{"compound": "Nb2TiMo3", "space_group": "Cmm2", "method": "PBEsol", "longitudinal sound velocity vl (polycrystalline) [km s⁻¹]": 5.842, "polycrystalline shear wave velocity [km s⁻¹]": 2.871, "ΘD (elastic) [K]": 380.1}
{"compound": "MgZrIrCo", "space_group": "F-43m", "method": "r2SCAN", "frequency of the lowest Γ-point optical mode (negative values denote imaginary frequencies) [cm-1]": 176.2}
{"compound": "HfTiNi4", "space_group": "F-43m", "method": "PBEsol", "cell volume per atom [Å3/atom]": 12.7}
{"compound": "Ba3HfZr2O9", "space_group": "P-3m1", "system": "+1.12% shear strain between [0001] and [11-20]", "method": "PBEsol", "energy relative to the unstrained structure [meV atom⁻¹]": 0.635, "shear stress τ [GPa]": 1.249}
{"compound": "YTaN2O", "space_group": "Pmc21", "method": "PET-OMat-S (machine-learned potential)", "incompressibility [GPa]": 151}
{"compound": "In4PAs3", "space_group": "P-4m2", "method": "r2SCAN-L", "cell volume per atom [Å3/atom]": 28.0}
{"compound": "huanzalaite (magnesium tungsten oxide)", "system": "biaxially strained by +1% in the (001) plane", "method": "r2SCAN", "frequency of the lowest Γ-point optical mode (negative values denote imaginary frequencies) [cm-1]": 94.72}
{"compound": "HgIn2Se2Te2", "space_group": "C2", "method": "rMGGAC", "effective mass of electrons [m₀]": 0.18}
{"compound": "TiAuSi2", "space_group": "P4/mmm", "method": "WC", "density of states within about 0.2 eV of the Fermi energy [states/eV per atom]": 0.562, "mean carrier speed at the Fermi energy [10⁵ m/s]": 3.980}
{"compound": "Al4AsSbBi2", "space_group": "P2/m", "system": "at 0.5 gigapascals", "method": "PBEsol", "density of states within about 0.2 eV of the Fermi energy [states/eV per atom]": 0.433}
{"compound": "magnesium metasilicate post-perovskite", "space_group": "Cmcm", "system": "[010] axis strained by +2%, remaining dimensions unchanged", "method": "r2SCAN", "calculated min. direct gap [eV]": 5.744, "observed": "unstrained MgSiO3 (enstatite, Pbca): band gap = 8.8 eV (300 K, normal-incidence specular reflectance)"}
{"compound": "In3Ga3N5As", "space_group": "P3m1", "method": "r2SCAN", "ΔEf [eV atom⁻¹]": -0.20}
{"compound": "Sc2GeC", "space_group": "R3m", "method": "r2SCAN+SOC", "ΔEf [eV atom⁻¹]": -0.75}
{"compound": "InAl3N3Sb", "space_group": "Pm", "system": "same cell size and shape as InAl3N3As", "method": "r2SCAN", "mean NN distance [Å]": 1.974, "average of the 4 shortest interatomic distances from the Sb site [Å]": 2.518}
{"compound": "RaSnCl5F", "space_group": "Cm", "method": "r2SCAN", "remark": "doubtful", "harmonic mean of the directional hole effective masses [m₀]": 1.898}
{"compound": "Ir4Ru", "space_group": "I4/m", "method": "MACE-MPA-0 (machine-learned potential)", "highest zone-center phonon frequency of the computed cell [cm-1]": 191.8}
{"compound": "NiAs-type MgTe", "space_group": "P63/mmc", "system": "+4.5% shear strain between [1-100] and [11-20]", "method": "rev-vdW-DF2", "energy relative to the unstrained structure [meV atom⁻¹]": 3.302, "shear stress τ [GPa]": 0.938}
{"compound": "NaAg3HfS4", "space_group": "P-43m", "method": "HSE12s", "calculated E_gap [eV]": 2.50}
{"compound": "VAu", "space_group": "P4/nmm", "method": "PBEsol+SOC", "density of states within about 0.2 eV of the Fermi energy [states/eV per atom]": 1.171, "highest spin magnetic moment among all atomic sites [μB]": 0.354, "largest magnitude of the atomic orbital moment μL [μB]": 0.013}
{"compound": "Y2LaGaN", "space_group": "P4/mmm", "method": "PBEsol", "cell volume per atom [Å3/atom]": 22.2}
{"compound": "Ga2PbBr6", "space_group": "R3", "system": "biaxially strained by -4.5% in the (0001) plane", "method": "r2SCANh", "calculated E_gap [eV]": 3.75}
{"compound": "CsICl6", "space_group": "R-3m", "method": "HISS+SOC", "calculated min. direct gap [eV]": 2.613}
{"compound": "PtAu3", "space_group": "P4/mmm", "method": "r2SCAN", "electrical resistivity at 300 K [μΩ cm]": 4.3}
{"compound": "Cd2SeTe", "space_group": "I-42d", "system": "at 2 gigapascals", "method": "WC", "cell volume per atom [Å3/atom]": 29.7}